DFT results

formula & case & theory & remark & isotropic ⁹⁵Mo hyperfine coupling a [MHz] & axial ⁹⁵Mo hyperfine coupling b (A∥ = a + 2b) [MHz] \\
\hline
rutile tin dioxide & molybdenum substituting for tin (Mo_Sn), charge 0, spin 1, about C2h symmetry, nucleus: Mo with 6 O at 2.01 to 2.06 Å, part of the defect and with the most spin & PBEsol on HSE06 geometries & transition-metal guests' couplings missed their lab check; not a gapped ground state in this method; the orbital term is left out, and may be large & 37.7 & -11.1 \\